Relaxed structures from a DFT study of the aqueous oxidation of the Ge-Si bond of GeH3-SiH3 (a cluster model of SiGe) by ClO⁻; 3 further explicit waters

They can include metastable forms and fragments. Learned potentials proposed many of the starting structures.

The reactants' complex (1 Cl, 1 Ge, 12 H, 4 O and 1 Si atoms, charge -1, singlet), relaxed in B3LYP-D4 in a continuum of water:
19
pbc="F F F"
Ge 1.213 -0.762 1.969
Si 1.029 1.46 1.112
O -0.982 -0.801 -1.338
Cl -1.625 -2.08 -2.261
O -2.529 -0.494 0.809
O -1.628 1.519 -2.482
O 1.606 -0.587 -1.932
H 2.327 -0.818 3.037
H -0.102 -1.208 2.643
H 1.558 -1.783 0.868
H 2.315 1.877 0.495
H 0.729 2.392 2.232
H -0.049 1.579 0.102
H -1.996 -0.77 1.569
H -1.93 -0.629 0.019
H -1.258 2.177 -1.874
H -1.394 0.642 -2.062
H 2.077 -1.027 -1.21
H 0.64 -0.688 -1.695

The products' complex (1 Cl, 1 Ge, 12 H, 4 O and 1 Si atoms, charge -1, singlet), relaxed in B3LYP-D4 in a continuum of water:
19
pbc="F F F"
Ge -0.062 -1.312 1.877
Si 2.387 -0.447 0.059
O 0.785 -0.47 0.473
Cl -0.465 2.163 -2.961
O -0.487 2.107 0.187
O -0.974 -0.724 -1.8
O -2.848 0.477 0.019
H -0.707 -0.183 2.685
H -1.076 -2.252 1.219
H 1.044 -2.053 2.643
H 2.89 -1.827 -0.156
H 2.504 0.333 -1.194
H 3.193 0.194 1.129
H -0.007 1.269 0.343
H -0.458 2.209 -0.794
H -0.82 0.143 -2.246
H -0.344 -0.711 -1.052
H -2.173 1.16 0.215
H -2.382 -0.074 -0.644

An intermediate (1 Cl, 1 Ge, 12 H, 4 O and 1 Si atoms, charge -1, singlet), relaxed in B3LYP-D4 in a continuum of water:
19
pbc="F F F"
Ge -0.129 1.505 1.395
Si -0.532 -0.731 2.155
O -0.153 -1.212 0.009
Cl -0.264 -2.874 -0.366
O -1.68 0.007 -1.814
O 0.744 0.406 -3.232
O 2.218 -0.445 -0.961
H 1.041 2.113 2.209
H -1.367 2.38 1.716
H 0.201 1.728 -0.094
H 0.617 -1.651 2.354
H -1.838 -1.375 1.86
H -0.781 -0.339 3.611
H -1.154 -0.435 -1.088
H -1.964 0.85 -1.43
H -0.148 0.32 -2.83
H 1.344 0.146 -2.499
H 1.356 -0.728 -0.542
H 2.492 0.333 -0.454
